Calculated properties

Sc3Ni2Zn (#123) by r2SCAN meta-GGA → lightness in the CIE L*a*b* color space 66, CIELAB red-green coordinate a* 2, CIELAB b* -4, chroma (C*ab) 4
Ce5PuN6 (#12) by r2SCAN meta-GGA → computed electronic band gap 0.0 eV
ZrSi2 (Fddd) by r2SCAN meta-GGA → real permittivity ε′ at 633 nm 5.3, imaginary part of the relative permittivity at 633 nm 24
Sr2PdPt4Sb3 (P-4m2) by r2SCAN meta-GGA → volume-normalised absorption cross-section of a small spherical particle in water over 400–700 nm 22 μm²/μm³, volume-normalised absorption cross-section of a small spherical particle in water over 700–1350 nm 9.0 μm²/μm³
La2MnIr4P3 (P-4m2) by r2SCAN meta-GGA → density of states at the Fermi energy including spin-orbit interaction 0.50 per eV per atom, E_coh (SOC) 5.67 eV/atom
BaSnTe3 (#12) by r2SCAN+rVV10 → electron DOS effective mass 0.37 m_e, CB effective density of states at room temperature 5.6e+18 per cm³, energy separation between the two lowest conduction bands 0.34 eV, valence-band hole effective mass 0.63 m_e, density-of-states mass md* for holes 0.73 m_e, 300 K effective density of valence-band states NV 1.5e+19 per cm³
SrNbF6 (R-3m) by r2SCAN meta-GGA → density ρ 2.89 g/cm^3
Rb3LiPb4 (Cmcm) by HSE06 hybrid DFT → computed smallest direct band-gap energy Eg,dir 0.84 eV, computed band gap including spin-orbit coupling 0.65 eV, computed smallest same-k valence-to-conduction gap with SOC 0.79 eV